Within RPBE//r2SCAN+rVV10, the reaction H(g) + Cl* → HCl(g) (abstraction by a radical) at a surface Si atom on 3C-SiC(001) (2×1), H-covered apart from the site (neighbouring Si atom carrying H, lateral cell area 1.52 nm²) (remark: r2SCAN+rVV10 missed its lab check on barriers) is found to have an activation barrier (from the adsorbed state) of 0.27 eV, a transition-state energy (relative to the separated reactants) of 0.31 eV, a reverse barrier (from the adsorbed products) of 0.79 eV and an overall barrier (largest rise from any state to a later one, desorption included) of 0.31 eV.
Within PBEsol, the band of the Si-H stretch of SiH bonded to three Si (one mode per cell) at the reacting site after the step AsH3(g) → AsH2* + H* (at an adatom and the nearest rest atom (bare Si and bare Si)) on clean Si(111)-2 × 2 bearing adatoms (simulation cell of 1.5 nm²) (remark: the product may have lower forms) is found to have a mean length of the stretching bonds of 1.508 Å.
An O atom (bonded to 2 In, 1 Ga and 1 Zn; 3.59 Å from the defect) (the higher in shift of 2 such) at an O vacancy holding two H (charge +2; as one H on metal and a hydroxyl; the missing O was bonded to 1 In and 2 Ga; nearest metals Ga at 1.9 Å, In at 2.1 Å, Ga at 2.5 Å, In at 3.1 Å and Ga at 3.5 Å) in In-Ga-Zn oxide (amorphous, 2:3:1 metal atomic ratio) was studied in r²SCAN (remark: not checked against measurements; a learned potential made the glass; without the cell's charged background, about 0.2 eV higher per unit of positive charge; with the core hole its sign may differ), where its initial-state O 1s binding-energy shift (relative to its element's mean in the defect-free film) equals 0.76 eV and its initial-state O 1s binding-energy shift (relative to the same atom without the defect) equals 0.91 eV.
The etch step (*O)2SiF2 + HF(g) + NH3(g) → (*O)SiF3 + *OH + NH3(g) (HF breaking the Si-O back bond, with NH3 as the proton's relay; once the site has reacted with 1 HF) on amorphous SiO2 surface with 1.4 free OH/nm² (at the silicon atom that originally has 1.58 and 1.58 Å Si-F bonds and 1.59 and 1.61 Å Si-O bonds, losing the 1.59 Å bond, 1.45 nm² per cell) was studied in HSE06-D3(BJ)//r2SCAN+rVV10 with a ωB97M-V cluster correction (remark: r2SCAN+rVV10 missed its lab check on barriers; a barrierless path may exist; one patch of a glass that a learned potential made; one site of one small amorphous model; other bonds change too; the saddle may be that of another motion; the surface is metastable, as it has a lower form), where its activation barrier (from an intermediate) equals 0.70 eV and its transition-state energy (relative to the separated reactants) equals -0.83 eV.
B on N's site next to B on N's site in h-BN (P63/mmc) (at the measured lattice, charge -1, spin 1/2, about Cs symmetry, nucleus: B with 2 N at 1.47 to 1.51 Å and 1 B at 1.69 Å, 1.69 Å from the atom with the most spin, mean of 2 alike) was studied in PBEsol on HSE06 geometries, where its isotropic ¹¹B hyperfine coupling a equals 24.2 MHz, its axial ¹¹B hyperfine coupling b (A∥ = a + 2b) equals 7.53 MHz, its quadrupole coupling eQVzz/h of ¹¹B equals 2.99 MHz and its net spin on the atom (in its Voronoi cell) equals 0.117 electrons.
Within LAK on r2SCAN geometries, an In atom (bonded to 5 O; to 6 O without the defect; 2.17 Å from the defect) at an O vacancy with one H 3.5 Å away (charge -1; as H on metal; the missing O was bonded to 3 In and 1 Ga; the metals nearest to the vacant site are In at 1.6 Å, In at 1.8 Å, In at 2.2 Å, Zn at 3.5 Å and Ga at 3.6 Å) in amorphous-phase InGaZnO4 (remark: such values missed their lab check, which had only other elements; a learned potential made the glass; metals trap two of the electrons, and in HSE06 such forms are almost never as stable as charge +1) is found to have a quadrupole coupling C_Q of ¹¹⁵In of -154 MHz.
Ti_Al defect near the interface between amorphous Al2O3 and the amorphous InGaZnO4 beneath it (1.3 Å into the a-Al2O3 from interface 1) was studied in HSE06 (remark: one site in one model; one charge is only metastable; this method missed its lab check), where its transition level above valence band of amorphous InGaZnO4 (+1/0) equals 3.10 eV.
the N2H4* → 2 NH2* step on the Ir(111) surface at an EtCp precoverage of 1.2 per nm² (A = 1.61 nm²) was studied in harmonic transition-state theory on optB88-vdW//rev-vdW-DF2 (remark: the same calculation in rev-vdW-DF2 missed its lab check on clean surfaces' barriers; any barrier to entering the layer is left out), where its log10 of the reaction probability per collision from the gas (300 °C, if the layer doesn't block it) equals 0.0.